Computed values

Cu2O(100) with 5.6 bridging OH per nm² (a model of copper's native oxide), reaction O-H* + MoCl5 → O-MoCl4* + HCl at a full inhibitor layer of butylphosphonic acid (bound by BuPO3H2 + OH* → PC4H10O3* + H2O; 5.6 per nm²), less one molecule per cell,, 1.43 nm² cell by HSE06-D3(BJ)//r2SCAN+rVV10 (remark: not checked against measurements; a higher saddle may lie on the way; a surface atom is drawn up, over an unknown barrier; an unconfirmed saddle; its electronic state is in doubt; the adsorbed precursor is ionized, so this holds only at about one per cell; the reference layer relaxed to a lower form) => energy barrier with respect to the adsorbed state 0.81 eV